[r2SCAN+rVV10//rev-vdW-DF2] reaction Al(C2H5)(acac)* → Al(acac)* + C2H5* on Al-terminated NiAl(100), acac: acetylacetonate (remark: this method puts whole depositions too far uphill): ΔE_rxn (species adsorbed separately) = 0.59 eV
[r2SCAN+rVV10] bare GaN(10-10), reaction ZnEt2 → ZnEt* + Et* (dissociative adsorption), 0.99 nm² cell (remark: not checked against measurements): ΔE_rxn (separated reactants → product) = -2.80 eV, ΔE_rxn relative to the separated reactants, best site found = -2.89 eV
[ωB97M-V//r2SCAN+rVV10] α-cristobalite SiO2(101) with 4.9 single Si-OH groups per nm², reaction O-SiH2(NHtBu)* + OH → O-SiH2(OH)* + NHtBu (ligand's substitution by a radical; following O-H* + SiH2(NHtBu)2 → O-SiH2(NHtBu)* + tBuNH2; the grafted Si is bonded to one O of the surface), 1.63 nm² cell (remark: not checked against measurements): energy of reaction between isolated reactants and isolated products = -0.65 eV, best-site reaction energy including product desorption, from separated reactants to separated products (best of the sites found) = -1.04 eV, reaction energy to the adsorbed product state, referenced to the separated reactants, before desorption = -1.51 eV, E_des of the gaseous product = 0.87 eV
[RPBE//rev-vdW-DF2] loss of one H atom from adsorbed CHCCHCC to the Al/Ru-terminated RuAl(110) surface, leaving CCCHCC* and H* (remark: not checked against measurements): ΔE_rxn (species adsorbed separately) = 0.34 eV
[rev-vdW-DF2] reaction Hf(CH3)2Cp2* → Hf(cyclo[CCHCHCHCH])(CH3)2(Cp)* + H* on Si-terminated HfSi(210) (axes b < c < a) (remark: this method puts whole depositions too far uphill; an adsorbate's ring lies on the surface, and has nearly left its metal): ΔE_rxn (species adsorbed separately) = -0.54 eV
[optB88-vdW//rev-vdW-DF2] the reaction CH3OH* → CH3O* + H* on Ir(111) precovered with 1.9 (EtCp) per nm², 1.61 nm² cell (remark: not checked against measurements): ΔE_rxn (species adsorbed separately) = 0.19 eV
[rev-vdW-DF2//r2SCAN+rVV10] hydroxylated (0001) surface of α-Al2O3 with a bridging OH density of 15.3 nm⁻², reaction O-H* + (O)2MoCl3* → (O)3MoCl2* + HCl (later ligand exchange; following O-H* + MoCl5 → O-MoCl4* + HCl and then O-H* + O-MoCl4* → (O)2MoCl3* + HCl; the grafted Mo is bonded to two O and one OH of the surface), 1.37 nm² cell (remark: not checked against measurements): reaction energy including product desorption = 1.01 eV, ΔE_rxn (separated products, best site found) = 0.92 eV, energy of reaction to the adsorbed products (desorption not included) = 0.52 eV, E_des of the gaseous product = 0.49 eV
[RPBE//rev-vdW-DF2] the reaction Si2H6* → 2 SiH3* on Mo(321) precovered with 6.3 Br per nm², 1.11 nm² cell (remark: not checked against measurements; an adsorbed state may be short-lived; it may split as it lands; the layer rearranges into a higher form than its reference, and a lower one may exist): ΔE_rxn (species adsorbed separately) = -1.95 eV
[rev-vdW-DF2] hydrogen abstraction from N2H4* by acac*, yielding NH2NH* and Hacac*, on Rh(100), Hacac: acetylacetone (enol), acac: acetylacetonate (remark: not checked against measurements): ΔE_rxn (species adsorbed separately) = -0.42 eV
[r2SCAN+rVV10] LiF surface with (100) orientation, ligand transfer F* + B(NMe2)3 → NMe2* + BF(NMe2)2, which hands NMe2 to a top Li atom (originally bonded to 5 F), 1.18 nm² cell (remark: not checked against measurements; a surface atom is also pulled from its site): reaction energy to the adsorbed products, referenced to the separated reactants, excluding desorption = 2.30 eV
[RPBE//rev-vdW-DF2] AlH(CH3)2* → Al(CH3)2* + H* on Al/Sc-terminated Al3Sc(111) with 4.3 preadsorbed N(CH3)2 per nm², 1.16 nm² cell (remark: this method puts whole depositions too far uphill): ΔE_rxn (species adsorbed separately) = 0.07 eV
[r2SCAN on r2SCAN+rVV10 geometries] glassy Ta3N5, reaction Ta-N + HBr → Ta-Br + H-N of one molecule with one Ta-N bond, at one 2.06 Å bond picked for a low transition state, with the attacked Ta bonded to 6 N, and the leaving N to 3 Ta at angles of 103° and 119° to the bond (remark: the same calculation in r2SCAN+rVV10 missed its lab check on reaction energies; a learned potential made the glass; other bonds change too; the search is unsure in glasses with a metal; the molecule falls apart with no barrier; the attacked bond doesn't fully break): ΔEr with respect to the isolated gas molecule and the empty glass host (exothermic if < 0) = 0.39 eV
[rev-vdW-DF2] *CH3C(O)CHC(CH2)O → *CH3CCHC(CH2)O + *O on Ni2Al3(10-11) (Al-terminated) (remark: not checked against measurements): ΔE_rxn (species adsorbed separately) = -0.78 eV
[HSE06-D3(BJ)//r2SCAN+rVV10 with a CCSD(T) cluster correction] Si0.5Ge0.5(100)-2×1 with one H saturating the dangling bond of each dimer atom, etch step (*Ge)(*Si)GeH2 + H(g) → (*Ge)GeH3 + *Si• (H• breaking the Ge-Si back bond, from the Ge side; once the site has reacted with 1 H2), at a site with one Ge that starts bonded to H at 1.53, H at 1.54, Si at 2.39 and Ge at 2.43 Å, whose 2.39 Å bond breaks, 1.22 nm² cell (remark: not checked against measurements; one random arrangement of the alloy): reaction energy ΔEr (product relative to isolated reactants) = -0.90 eV
[rev-vdW-DF2//r2SCAN+rVV10] monoclinic ZrO2(-111) hydroxylated to 2.3 terminal OH/nm² and 2.3 bridging OH/nm², with 2.3 H2O/nm², reaction O-H* + TiCl4 → O-TiCl3* + HCl (first ligand exchange), 1.33 nm² cell (remark: not checked against measurements; other bonds change too): E(separated products) − E(separated reactants) = -1.05 eV, ΔE_rxn from separated reactants to products still adsorbed on the surface = -1.49 eV, desorption energy E_des of the gaseous product = 0.45 eV
[PBE0-D3(BJ) on r2SCAN+rVV10 geometries] phosphosilicate glass (P/Si molar ratio 0.125, simulated as Si32P4O74), reaction P-O + CH3OH → P-OCH3 + H-O of one molecule with one P-O bond, at one 1.56 Å bond picked as typical, with the attacked P bonded to 4 O, and the leaving O to 1 P and 1 Si at an angle of 144° to the bond (remark: the same calculation in r2SCAN+rVV10 missed its lab check on reaction energies; the glass is a bond-switching model): ΔEr with respect to the isolated gas molecule and the empty glass host (exothermic if < 0) = -0.04 eV